DFT results

1. ferroelectric orthorhombic HfO2, Ar interstitial: r²SCAN (remark: this charge state isn't settled) distance between Ar and its nearest neighbor Hf in the +4 charge state 2.44 Å
2. ordered Hf0.5Zr0.5O2 (No. 65), Ar interstitial: HSE (remark: the guest may have taken a host atom's site; this charge state isn't settled) distance between Ar and its nearest neighbor Hf in the +2 charge state 2.52 Å